DFT results

Within PBE0-D3(BJ)//ωB97X-D3(BJ), gaseous SnH2Et2 (name: diethyldihydridotin) (remark: not checked against measurements) is found to have an IP_vert of 9.17 eV and an adiabatic ionization energy (AIE) of 8.37 eV.
gaseous AlCl(SMe) (name: chloro(methanethiolato)aluminium) was studied in ωB97M-V//ωB97X-D3(BJ) (remark: not checked against measurements), where its IP_vert equals 8.05 eV, its adiabatic ionization energy (AIE) equals 7.14 eV, its vertical EA equals 1.61 eV, its electron affinity (adiabatic) equals 2.18 eV and its E(neutral) − E(anion) at the anion's equilibrium geometry equals 2.55 eV.
gaseous SbF2Cl (name: chlorodifluoroantimony) was studied in B2GP-PLYP-D3(BJ)//ωB97X-D3(BJ) (remark: not checked against measurements), where its IP_vert equals 11.54 eV, its adiabatic ionization energy (AIE) equals 11.25 eV, its vertical EA equals 0.17 eV, its electron affinity (adiabatic) equals 1.41 eV and its E(neutral) − E(anion) at the anion's equilibrium geometry equals 3.22 eV.
gaseous TeMe(SH) (name: methyl(sulfanyl)tellurium) was studied in ωB97M-V//ωB97X-D3(BJ) (remark: not checked against measurements), where its IP_vert equals 8.32 eV, its adiabatic ionization energy (AIE) equals 7.96 eV, its electron affinity (adiabatic) equals 0.81 eV and its E(neutral) − E(anion) at the anion's equilibrium geometry equals 1.77 eV.
gaseous InH2Me (name: dihydrido(methyl)indium) was studied in PBE0-D3(BJ)//ωB97X-D3(BJ) (remark: not checked against measurements), where its IP_vert equals 9.64 eV, its adiabatic ionization energy (AIE) equals 8.61 eV, its vertical EA equals 0.16 eV, its electron affinity (adiabatic) equals 0.43 eV and its E(neutral) − E(anion) at the anion's equilibrium geometry equals 1.06 eV.
gaseous Pt(CO)2 (name: dicarbonylplatinum) was studied in B2GP-PLYP-D3(BJ)//ωB97X-D3(BJ) (remark: not checked against measurements), where its IP_vert equals 9.07 eV, its vertical EA equals 0.68 eV, its electron affinity (adiabatic) equals 0.88 eV and its E(neutral) − E(anion) at the anion's equilibrium geometry equals 0.95 eV.
gaseous IrBr(CO)3 (name: bromotricarbonyliridium) was studied in r2SCAN-D4//ωB97X-D3(BJ) (remark: not checked against measurements), where its IP_vert equals 9.01 eV, its adiabatic ionization energy (AIE) equals 8.95 eV, its vertical EA equals 1.53 eV, its electron affinity (adiabatic) equals 1.90 eV and its E(neutral) − E(anion) at the anion's equilibrium geometry equals 2.19 eV.
Within r2SCAN-D4//ωB97X-D3(BJ), gaseous HOCl (name: hypochlorous acid) (remark: not checked against measurements) is found to have an IP_vert of 10.98 eV, an adiabatic ionization energy (AIE) of 10.83 eV, an adiabatic EA with the anion optimized to a complex of weakly interacting fragments of 2.11 eV and an anion VDE (anion is a weakly bound complex of fragments) of 4.34 eV.